First-principles data

crystal & space group & method & average polar-mode frequency ⟨ω⟩ [cm⁻¹] \\
\hline
NaCa2GdFe4Ti8O24 & Pmm2 & derived from displacements and Berry phases for the dielectric response (r2SCAN+U) & 103 \\
gamma-MnS & P63mc & derived from displacements and Berry phases for the dielectric response (r2SCAN+rVV10) & 290 \\
perovskite MnVO3 & Pnma & derived from displacements and Berry phases for the dielectric response (r2SCAN+U) & 129 \\
LiRuO3 & R3c & derived from displacements and Berry phases for the dielectric response (r2SCAN) & 237 \\
RbGdHf2O6 & #36 & derived from displacements and Berry phases for the dielectric response (r2SCAN) & 227 \\
TiV2O6 & #4 & derived from displacements and Berry phases for the dielectric response (r2SCAN+U) & 161 \\
CaCoTi2O6 & #146 & derived from displacements and Berry phases for the dielectric response (r2SCAN+U) & 248 \\
NaGdTi2O6 & #36 & derived from displacements and Berry phases for the dielectric response (r2SCAN) & 151 \\
ferric titanate & #9 & derived from displacements and Berry phases for the dielectric response (r2SCAN+U) & 276 \\
LaGdCuTiO6 & P1 & derived from displacements and Berry phases for the dielectric response (r2SCAN+U) & 113 \\
GdAgTi2O6 & Cmc21 & derived from displacements and Berry phases for the dielectric response (r2SCAN) & 105 \\
LuVO3 & Pnma & derived from displacements and Berry phases for the dielectric response (r2SCAN+U) & 210 \\